Computed values

amorphous InGaZnO4 of low density (5.24 g/cm³), O atom (bonded to 1 In and 2 Ga; 3.53 Å from the defect) at an O vacancy holding one H (charge -1; as H on metal; the missing O was bonded to 2 In and 1 Ga; nearest metals In at 1.6 Å, In at 2.0 Å, In at 2.9 Å, In at 3.5 Å and Ga at 3.5 Å) | HSE06 on r2SCAN geometries (remark: such values missed their lab check; a learned potential made the glass; metals trap two of the electrons, and in HSE06 such forms are almost never as stable as charge +1; the sign means little, as η is near 1) | quadrupole coupling C_Q of ¹⁷O 5.02 MHz
amorphous indium gallium zinc oxide with an atomic ratio of In:Ga:Zn = 2:1:1, O atom (bonded to 2 In and 1 Zn; to 3 In and 1 Ga without the defect; 1.69 Å from the defect) at an O vacancy holding two H (charge +2; as one H on metal and a hydroxyl; the missing O was bonded to 1 In, 1 Ga and 1 Zn; nearest metals Ga at 1.8 Å, Zn at 2.1 Å, In at 2.1 Å, Ga at 3.0 Å and Zn at 3.6 Å) | DFT (r2SCAN) (remark: such values missed their lab check; a learned potential made the glass; includes a lasting rearrangement of the glass) | quadrupole coupling C_Q of ¹⁷O 1.97 MHz | field-gradient asymmetry η 0.27
amorphous indium gallium zinc oxide with an atomic ratio of In:Ga:Zn = 2:1:2, O atom (bonded to 1 In, 1 Ga and 2 Zn; to 1 In, 1 Ga and 1 Zn without the defect; 3.28 Å from the defect) at an O vacancy holding one H (charge -1; as H on metal; the missing O was bonded to 3 In and 1 Ga; nearest metals Ga at 1.6 Å, In at 2.2 Å, In at 2.4 Å, In at 2.5 Å and Ga at 3.4 Å) | DFT (r2SCAN) (remark: such values missed their lab check; a learned potential made the glass; the structure isn't a minimum in HSE06; it may ionize in a larger cell; metals trap two of the electrons, and in HSE06 such forms are almost never as stable as charge +1) | quadrupole coupling C_Q of ¹⁷O 3.49 MHz | field-gradient asymmetry η 0.52
amorphous In-Zn-O with In:Zn = 1:3, O atom (bonded to 1 In and 3 Zn; 3.37 Å from the defect) at interstitial H (charge -1; as H on metal; nearest metals Zn at 1.7 Å, Zn at 1.7 Å, Zn at 2.9 Å, In at 2.9 Å and Zn at 3.1 Å) | HSE06 on r2SCAN geometries (remark: such values missed their lab check; a learned potential made the glass; usually not the lowest form at this charge) | quadrupole coupling C_Q of ¹⁷O 2.11 MHz